Computed values

At the PBE level, BeIr₂(103) [I4/mmm] shows a WF of 5.4 eV.